Computed values

crystal & symmetry & system & theory & remark & result \\
\hline
tetragonal KRbO & P4/nmm, no. 129 & - & MACE-MPA-0 (machine-learned potential) & - & lowest ω$_{opt}$(Γ) (< 0 if imaginary) -29.48 1/cm \\
trigonal SnPb$_2$I$_6$ & P$\bar{3}$m1, no. 164 & - & rVV10 & without LO-TO splitting & highest phonon wavenumber at q = 0 (without LO–TO splitting) 137 1/cm \\
cubic HgLi$_3$ & Pm$\bar{3}$m, no. 221 & - & GGA-PBE & - & calculated band gap E$_g$ 0.0 eV \\
rhombohedral Zr$_2$Hf$_2$C$_3$N & R$\bar{3}$m, no. 166 & (0001) biaxial strain, ε$_∥$ = -3.6%, ε$_⊥$ = 0 & GGA-PBEsol & - & DOS within ~0.2 eV of E$_F$ 0.166 states/eV per atom; strain energy per atom 67.46 meV per atom; average in-plane stress (tensile positive) -26.16 GPa \\